DFT results

Within phonons at Γ and the response to a field (r²SCAN+rVV10), silver indium aluminum selenide (Ag2InAlSe4) (I-4) is found to have a zero-frequency dielectric constant ε(0) given to AMSET of 9.6 and an effective polar optical phonon energy of 24 meV.